Simulation summary

| Compound | System | Functional | Mean distance from the doped site to its 20 nearest neighbours [Å] | Change in volume per atom [%] |
|---|---|---|---|---|
| anti-ThCr2Si2-type La₂BiO₂ | lutetium on the bismuth site (LuBi), 1 in 5 | r2SCAN | 3.886 | 4.913 |